Simulation summary

| Crystal | Symmetry | System | Functional | Remark | Lowest ω_opt(Γ) (< 0 if imaginary) [cm-1] |
|---|---|---|---|---|---|
| Ti3ZrRu4 | C2/m | - | GGA-PBEsol | - | 111.4 |
| Ga3AlPBi3 | Pmm2 | - | PET-MAD-S 1.6 (machine-learned potential) | - | 43.01 |
| Ta7Pd6 | R-3m | - | MACE-MPA-0 (machine-learned potential) | - | 50.14 |
| Ir2RhSe8 | P-1 | - | PET-OMAD-S (machine-learned potential) | - | 79.04 |
| CdGa2SiAs4 | I-42m | - | PET-OMat-S+D3(BJ) (machine-learned potential) | - | 47.47 |
| Ca2PbO3 | P-3m1 | - | SevenNet-0+D3(BJ) (machine-learned potential) | - | 10.49 |
| Ta5Mo3N8 | Amm2 | - | GGA-PBEsol | - | 126.4 |
| Hf4IrRhCo2 | Amm2 | - | MACE-MPA-0 (machine-learned potential) | - | 39.58 |
| spinel-type lithium molybdate | - | - | PET-OMAD-S (machine-learned potential) | - | 183.2 |
| CsScTe2 | P63/mmc | - | HSE | - | 29.31 |
| Na5InF8 | I-4 | - | PET-MAD-S 1.6 (machine-learned potential) | - | 86.51 |
| Mg4IrCu3 | P4/mmm | - | HSE | - | 32.86 |
| NbVAu8Ag2 | P4/mmm | - | PET-OMat-S (machine-learned potential) | - | 18.46 |
| C5H10N2NiO8 | P-1 | at 4 GPa | rVV10 | doubtful: the cell isn't fully relaxed | 61.73 |
| BAl3As2P2 | Pm | - | GGA-PBEsol | - | 76.32 |
| titanium disulfide | - | 2D sheet, both in-plane lattice constants changed by +3% | GFN1-xTB (tight binding) | - | 175.9 |
| Pb4CGe3 | P3m1 | - | HSE | - | 14.75 |
| Ag2AlH5 | P4/mmm | - | SevenNet-l3i5 (machine-learned potential) | - | -814.3 |
| Y3C2 | R-3m | - | SevenNet-0 (machine-learned potential) | - | 79.65 |
| Au2CuGa | P4/mmm | - | GGA-PBEsol | - | 38.82 |
| NiPd5 | C2/m | - | MACE-MPA-0 (machine-learned potential) | - | 82.96 |
| Al5RhPt2 | P3m1 | - | MACE-MPA-0 (machine-learned potential) | - | 26.52 |
| Pt2Cu3Al5 | P4/mmm | - | EAM (force field) | doubtful: it relaxed to a cell whose proportions differ from the given one's by over 8% | 46.54 |
| TaVCo6 | Pmm2 | - | MACE-MPA-0 (machine-learned potential) | - | 94.44 |